Calculated properties

Ta2C(0001) [P-3m1]/Ar(111) [Fm-3m] by r²SCAN+rVV10 -> d_min (film–substrate) 4.17 Å, interface dipole barrier 0.216 eV
F-43m BAs(110) on P3221 SiO2(10-11), fit 2 by r²SCAN+rVV10 -> d_min (film–substrate) 1.41 Å
Sn(110) [I4_1/amd]/SrBiO3(10-1) [P2_1/c] by r²SCAN+rVV10 -> d_min (film–substrate) 1.99 Å, interface dipole barrier 0.592 eV
Zr2InN(0001) [P6_3/mmc]/Li3N(11-20) [P6/mmm] by r²SCAN+rVV10 -> d_min (film–substrate) 2.15 Å, interface dipole barrier 3.67 eV
Cu(111) [Fm-3m]/WSe2(0001) [P6_3/mmc] by r²SCAN+rVV10 -> d_min (film–substrate) 2.58 Å, interface dipole barrier 0.761 eV
Ag(110) [Fm-3m]/CuInS2(101) [I-42d], fit 3 by r²SCAN+rVV10 -> d_min (film–substrate) 2.51 Å, interface dipole barrier -0.945 eV
Ir2P(110) [Fm-3m]/ScPdSb(110) [F-43m] by r²SCAN+rVV10 -> d_min (film–substrate) 2.43 Å, interface dipole barrier 1.03 eV
MgAu(111) [Pm-3m]/PrSF(001) [P4/nmm] by r²SCAN+rVV10 -> d_min (film–substrate) 2.43 Å, interface dipole barrier -0.960 eV
Pm-3m LaPd3(110) on I4/mcm BaTe2(101) by r²SCAN+rVV10 -> d_min (film–substrate) 2.62 Å, interface dipole barrier -0.110 eV
Ta2Ni(110) [I4/mcm]/Ba2TiSi2O8(100) [P4bm] by r²SCAN+rVV10 -> d_min (film–substrate) 2.12 Å, interface dipole barrier 1.17 eV
Ru4Si3(010) [Pnma]/TiS3(001) [P2_1/m] by r²SCAN+rVV10 -> d_min (film–substrate) 2.35 Å, interface dipole barrier -0.0119 eV
TiAl3(001) [I4/mmm]/MgSiAs2(101) [I-42d] by r²SCAN+rVV10 -> d_min (film–substrate) 2.48 Å, interface dipole barrier -0.0195 eV